Al on Hf's site near the interface of monoclinic HfO2(001) on amorphous SiO2, depth 0.6 Å into m-HfO$_{2}$ measured from interface 2, 7 O neighbours by HSE06 (remark: one site in one model; this method missed its lab check) -> ε$_{opt}$(0→-1) above the m-HfO$_{2}$ VBM 3.03 eV, structural relaxation energy after vertical charging, q = 0 to q = -1 1.96 eV, offset ΔQ of the potential energy minima in the configuration coordinate diagram, 0/-1 3.8 amu^½ Å